DFT results

Task: estimate the r²SCAN on HSE06 geometries result for a defect pair of a substitutional Y impurity at the Al site and a substitutional N impurity at the O site in alpha-Al2O3 (charge 0, spin 1/2, about C1 symmetry, nucleus: Al with 5 O at 1.83 to 1.99 Å and 1 N at 1.92 Å, 1.92 Å from the atom with the most spin) (remark: the sign means little, as η is near 1).
Answer: quadrupole coupling eQVzz/h of ²⁷Al 4.21 MHz

Task: estimate the PBEsol on HSE06 geometries result for a substitutional Hf impurity at the Al site in wurtzite AlN (P63mc, hexagonal) (charge -1, spin 1, about Cs symmetry, nucleus: Al with 4 N at 1.84 to 1.91 Å, 5.25 Å from the atom with the most spin) (remark: the ground state is unsure).
Answer: quadrupole coupling eQVzz/h of ²⁷Al -2.65 MHz and net spin on the atom (in its Voronoi cell) 0.020 electrons